Compound	Symmetry	Theory	Result
MgAg6Zn5	Cmmm	r²SCAN	volume 15.8 Å³/atom
Y5Zn2Te2	Cmce	r²SCAN+rVV10	states at the Fermi level 0.63 per eV per atom
half-Heusler CoSbTi	F$\bar{4}$3m	r²SCAN	bulk modulus 154 GPa
orthorhombic vanadium molybdenum germanide (V$_{12}$MoGe$_{3}$)	Pmmm	r²SCAN	unscreened plasma energy of free electrons 2.23 eV; least unscreened plasma energy over polarisations 2.09 eV; lowest plasmon 21.26 eV; plasmonic quality −ε1/ε2 at 633 nm 0.13; sunlight absorbed by an opaque piece 35 %; daylight through a 10 nm film 16 %